{"formula": "CuF6Np", "sg": "#87", "xc": "r²SCAN", "heat of formation [eV/atom]": -3.1}
{"formula": "Na2Se2Zn", "sg": "#72", "xc": "r²SCAN", "heat of formation [eV/atom]": -1.1}
{"formula": "Cs2F13Rb2Sc3", "sg": "#123", "xc": "r²SCAN", "heat of formation [eV/atom]": -3.7}
{"formula": "As2Ba2Mn", "sg": "#72", "xc": "r²SCAN", "heat of formation [eV/atom]": -1.2}
{"formula": "FeMn2Pd3Sb3", "sg": "#44", "xc": "r²SCAN", "heat of formation [eV/atom]": -0.4}
{"formula": "F4O4Ti3", "sg": "#115", "xc": "r2SCAN+rVV10", "heat of formation [eV/atom]": -3.5}
{"formula": "SrBiMnFeO6", "sg": "R3", "xc": "r2SCAN+U", "heat of formation [eV/atom]": -2.0}
{"formula": "octalithium silicate (Li8SiO6)", "sg": "#185", "xc": "r²SCAN", "heat of formation [eV/atom]": -2.3}
{"formula": "AsBeNa", "sg": "#194", "xc": "GGA-PBE", "heat of formation [eV/atom]": -0.4}
{"formula": "Nb7Rh", "sg": "#140", "xc": "GGA-PBE", "heat of formation [eV/atom]": 0.0}
{"formula": "Mn4NPt4", "sg": "#123", "xc": "GGA-PBE", "heat of formation [eV/atom]": -0.3}
{"formula": "AsBr4PS2", "sg": "#1", "xc": "r2SCAN+D4", "heat of formation [eV/atom]": -0.2}